First-principles data

Crystal  Symmetry  Case  Theory  Remark  Result
amorphous Al2O3 with 7.2 OH/nm²  -  MoO2Cl2 adsorbed on a full inhibitor layer of pyridine (bound by pyridine → pyridine*; 0.9 per nm²), 1.11 nm² surface unit cell  transition-state theory on ωB97M-V//r²SCAN+rVV10  not checked against measurements; one patch of a glass that a learned potential made; the slab has a lower form; with estimated vibrations  Arrhenius activation energy of molecular desorption (400 °C) 1.68 eV; log10 of the rate constant of molecular desorption in s⁻¹ (250 °C) 1.0; log10 of the rate constant of molecular desorption in s⁻¹ (400 °C) 4.7; log10 of the rate constant of molecular desorption in s⁻¹ (550 °C) 7.0
reaction C2H6* → 2 CH3* on Si-terminated ZrSi2(021) (axes c < a < b)  -  -  rev-vdW-DF2  this method missed its lab check  activation barrier from the adsorbed reactant 2.15 eV; energy of the transition state relative to the gas-phase reactant 1.94 eV
gas-phase dissociation InPhCl2⁺ → InPhCl⁺ + Cl  -  -  ωB97M-V//ωB97X-D3(BJ)  not checked against measurements  dissociation energy at 0 K 1.48 eV
amorphous Si3N4 with 4.3 NH2 and 4.3 NH per nm²  -  reaction N-H* + MoO2Cl2 → N-MoO2Cl* + HCl at a full inhibitor layer of benzotriazole (bound by benzotriazole + NH2* → C6H4N3* + NH3; 3.4 per nm²), 1.16 nm² cell  r²SCAN+rVV10  not checked against measurements; a higher saddle may lie on the way; an unconfirmed saddle; its edge-sharing tetrahedra may be unusually reactive; one patch of a glass that a learned potential made; the slab has a lower form  transition-state energy (relative to the separated reactants) 0.97 eV; activation barrier (from the adsorbed state) 1.78 eV
bixbyite In2O3  Ia-3, cubic  complex formed by N at the O position and a F interstitial defect, charge -1, spin 1/2, about C1 symmetry, nucleus: O with 4 In at 2.13 to 2.23 Å, 2.87 Å from the atom with the most spin  DD-PBE0 on HSE06 geometries  a lower, rearranged state exists  isotropic ¹⁷O hyperfine coupling a -9.56 MHz; axial ¹⁷O hyperfine coupling b (A∥ = a + 2b) -7.43 MHz; quadrupole coupling eQVzz/h of ¹⁷O 2.48 MHz; net spin on the atom (in its Voronoi cell) 0.039 electrons
bare (-111)-oriented monoclinic HfO2 surface  -  one impact of a neutral 25 eV Ar atom, incident along the normal, on a line that passes 0.80 Å from O 1.2 Å below the top and 1.59 Å from Hf 1.2 Å below the top, slab at 0 K  r²SCAN molecular dynamics  one trajectory, not a mean  greatest depth of the Ar (below the host's highest atom, negative above it) 0.56 Å; closest approach of the projectile to any Hf atom 1.83 Å; closest approach of the projectile to any O atom 1.72 Å; greatest recoil energy of any of the slab's O atoms 7.31 eV; greatest recoil energy of any of the slab's Hf atoms 3.33 eV
He + Te system (two neutral atoms in free space)  -  vs. Ecm, classical scattering on the repulsive part of V(r), lowest state found  scalar-relativistic ωB97M-V  not checked against measurements  momentum-transfer cross section (at 100 eV) 1.82 Å²; momentum-transfer cross section (at 300 eV) 0.918 Å²; momentum-transfer cross section (at 1000 eV) 0.369 Å²; momentum-transfer cross section (at 3000 eV) 0.138 Å²
the reaction Ni(Me-amd)* → Ni(CH3NC(CH3)NCH2)* + H* on Al/Ni-terminated NiAl(110)  -  Me-amd: N,N'-dimethylacetamidinate  r²SCAN+rVV10//rev-vdW-DF2  the same calculation in rev-vdW-DF2 missed its lab check  activation barrier from the adsorbed reactant 1.04 eV
the reaction SiHOCH(CH2N(CH3)2)(CH3)* → dmap* + SiH* on Ni/Si-terminated NiSi(111)  -  dmap: 1-dimethylamino-2-propoxide  harmonic transition-state theory on optB88-vdW//rev-vdW-DF2  the same calculation in rev-vdW-DF2 missed its lab check on barriers; the saddle has no imaginary mode on a rigid slab; the barrier may be too low, as DFT didn't follow the whole path  log10 of the backward rate constant in s⁻¹ (300 °C, per site at unit coverages) 3.4
interstitial O at the coincidence interface of tetragonal MoSi2(110) with two sheets of graphene  -  1 solute atom/0.71 nm², supercell matching 4:13 surface cells, rotation θ = 13.9°, ε(graphene) = 2.1%, 1.8%  r²SCAN+rVV10  the same calculation in r2SCAN missed its lab check; an idealized interface, with no sites tried inside the graphene  Rice-Wang change in the work of separation per solute atom (negative if embrittling) (solute on the MoSi2 fracture surface) -0.32 eV; change in the work of separation per area (solute on the MoSi2 fracture surface) -0.07 J/m²
180° polarization domain wall on (10-10) in wurtzite-structure CuI  -  zigzag-type domain wall, IDB* configuration, strained biaxially by -3% transverse to the polar axis  LDA on r²SCAN+rVV10 geometries  not checked against measurements; a lower form on the path isn't counted  barrier for the whole wall to move one step 209.3 mJ/m²
bare TiN(100)  -  reaction aniline → C6H6N* + H* (by C-H scission, with the H going to the surface's N), 1.16 nm² cell  r²SCAN+rVV10  this method missed its lab check on barriers  activation barrier (from the adsorbed state) 1.51 eV; transition-state energy (relative to the separated reactants) 0.16 eV
CCC adsorbed on Si-terminated IrSi(011) (axes b < a < c)  -  -  rev-vdW-DF2  -  net Bader charge on the adsorbate -1.76 e; work function change on adsorption (one adsorbate per 1.57 nm²) 0.10 eV; highest harmonic wavenumber of the adsorbate 1619 cm-1
C6* chain cleavage to CCCC* and C2* over Al/Co-terminated CoAl(110)  -  chain-C6: a chain of bare carbon atoms  optB88-vdW//rev-vdW-DF2  the same calculation in rev-vdW-DF2 missed its lab check; the barrier may be too low, as DFT didn't follow the whole path  activation barrier from the adsorbed reactant 1.48 eV
H-terminated Si0.5Ge0.5(100)-(2×1) (one H per dimer atom)  -  C atom (in C4H9O; bonded to 3 H and C) of reacted butanal (turned into C4H9O (with H from the slab, on Si)), areal coverage of 0.82 per square nanometer  PBEsol ΔSCF on r²SCAN+rVV10 geometries  one random arrangement of the alloy; other products may be lower  core-level C 1s binding energy (from the vacuum level of the adsorbate-free surface, calibrated to one measured line) 289.41 eV
cubic BN  -  O at the N position, q = 0, S = 1/2, approximately Td symmetry  HSE06  this charge is never the stable one; may not be the lowest state of this charge; not fully relaxed; the cell is far too small for this state  net spin on all the B atoms 0.75 electrons; net spin on all the N atoms 0.23 electrons; net spin on all the O atoms 0.02 electrons